1. α-cristobalite SiO2(101) with a single-silanol density of 4.9 nm⁻², band of the Ru-C stretch of CH bonded to two C and Ru (mixed with the skeletal bend at C bonded to three C and Ru; skeletal bend at Ru bonded to five C and two O; one mode per cell) at the reacting site after the step O-H* + Ru(EtCp)(dmpd) → O-Ru(dmpd)* + EtCpH (dmpd = 2,4-dimethylpentadienyl), simulation cell of 1.6 nm²: PBEsol (remark: the product may have lower forms) mean bond distance of the stretching bonds 2.130 Å